Computed values

Calculations on a monoclinic Ga4PAsSb2(010) slab in Cm (4.1-Å-thick slab) with RPBE yield an E_vac − E_CBM of 3.37 eV.
Calculations on GeSc2Se2Te2 in Imm2 with MACE-MPA-0 (machine-learned potential) yield an E_form of -0.99 eV/atom.
Calculations on substitutional Mg (Mg_In) (site 1 of 4) in cubic In in I-43m (1 out of 29) with SevenNet-l3i5 (machine-learned potential) yield a substitutional energy of 0.11 eV.
With DFT (LDA), we obtain for an atomically thin sheet of monoclinic HfTaPtSe6 in Cm (1 layer thick) (remark: doubtful: it includes the strain energy of another functional's geometry) an E_form of -0.68 eV/atom.
With DFT-PBEsol, we obtain for a tetragonal LiFeP(100) slab in P4/nmm (5.5-Å-thick slab) (remark: doubtful) a work function φ of 4.34 eV.
With SevenNet-l3i5 (machine-learned potential), we obtain for a trigonal CoZnTe2(10-10) slab in P-3m1 (10.9-Å-thick slab) a specific surface energy of 0.26 J/m².
With EAM (force field), we obtain for a monoclinic Ti3CuAl2(001) slab in P2/m (6.8-Å-thick slab) a specific surface energy of 1.07 J/m².
Calculations on a marcasite-type OsP2(010) slab (8.8-Å-thick slab) with DFT (LDA) yield an E_vac − E_CBM of 5.35 eV.